Computed values

compound  symmetry  case  theory  remark  Zr 3d core-level shift relative to the perfect crystal [eV]  initial-state Zr 3d binding-energy shift with respect to the pristine crystal [eV]  final-state relaxation contribution to the Zr 3d BE shift from the perfect-lattice value [eV]
monoclinic ZrO2  P21/c  Se on O's site, charge +2, on the O site with 3 Zr at 2.05 to 2.16 Å, atom: Zr with 6 O at 2.02 to 2.18 Å and 1 Se at 2.96 Å, 2.3 Å from the defect  r2SCAN ΔSCF  such values missed their lab check, which had only other elements  0.51  0.58  -0.07